DFT results

wurtzite gallium(III) nitride (P63mc), phosphorus on the nitrogen site, charge +1, spin 1/2, about C1 symmetry, nucleus: Ga with 4 N at 1.92 to 1.97 Å, 4.98 Å from the atom with the most spin by PBEsol on HSE06 geometries -> C_Q(⁶⁹Ga) 8.92 MHz, spin density integrated over the atom's Voronoi cell 0.004 electrons